Calculated properties

compound; case; theory; remark; result
amorphous InGaZnO4 (cooled at 270 K/ps); "O atom (bonded to 1 In, 1 Ga and 2 Zn; 3.57 Å from the defect) at an O vacancy (charge +2; the missing O was bonded to 1 In, 1 Ga and 2 Zn; nearest metals Zn at 1.6 Å, In at 2.3 Å, Zn at 2.3 Å, Ga at 2.7 Å and In at 3.4 Å)"; LAK on r²SCAN geometries; "such values missed their lab check; a learned potential made the glass"; ¹⁷O C_Q 3.34 MHz
W solute atom at the Σ9 (221) symmetric tilt grain boundary about the [1-10] axis in body-centred cubic Mo; X_Mo substitutional at the GB, distance to GB plane 2.2 Å, one X atom per 0.89 nm²; r²SCAN; this method missed its lab check; segregation energy relative to a substitutional site in bulk Mo (negative = favorable segregation) 0.07 eV
gas-phase dissociative electron attachment e⁻ + Cu(dmap)2 → Cu(dmap)⁻ + dmap; dmap: 1-dimethylamino-2-propoxo; PBE0-D3(BJ)//ωB97X-D3(BJ); not checked against measurements; thermodynamic threshold energy at 0 K 3.13 eV
gaseous SiMe2(NC4H8)⁺; singlet, cation of: dimethyl(pyrrolidino)silicon; ωB97X-D3(BJ); -; "distance between the central Si atom and a coordinating C atom 1.829 angstrom; Si–N interatomic distance 1.643 angstrom; C–Si–C angle 122 °; C–Si–N angle 119 °"
gaseous In(PH3); name: (phosphine)indium; ωB97M-V//ωB97X-D3(BJ); -; ground-state spin multiplicity (2S + 1) 2
the reaction TiCpCl2* → TiCpCl* + Cl* on Si-terminated C54-TiSi2(111); -; rev-vdW-DF2; -; "Ti-Cl separation at the saddle point for the dissociating bond 3.42 angstrom; magnitude of the TS imaginary frequency with the slab atoms held fixed 34 cm⁻¹; Bader charge on the adsorbate in the transition state (net) -0.30 e; ZPE difference between transition state and initial state -0.02 eV"
pristine TiN(100); "surface Ti atom (bonded to 5 N, and to F of the adsorbate; level with the adsorbate-free surface's top heavy atom; one of 4 alike) beside the adsorbed product of the step MoF6 → MoF5* + F*, coverage = 0.86/nm2"; r²SCAN+rVV10; "the program warned about the relaxation's electronic state; may be in another magnetic state; the product may have lower forms"; "minimum bond distance r_min(Ti–N) 2.07 angstrom; maximum Ti–N bond length 2.16 angstrom; Ti–F(ads) bond length 2.02 angstrom"
N–Pb pair (neutral atoms, isolated); lowest-energy electronic solution found; scalar-relativistic r²SCAN; -; "HOMO eigenvalue at an interatomic distance of 0.2 Å -2.49 eV; HOMO eigenvalue at an interatomic distance of 0.25 Å -2.50 eV; HOMO eigenvalue at an interatomic distance of 0.3 Å -2.33 eV; HOMO eigenvalue at an interatomic distance of 0.35 Å -2.40 eV; HOMO eigenvalue at an interatomic distance of 0.4 Å -2.72 eV; HOMO eigenvalue at an interatomic distance of 0.45 Å -3.12 eV"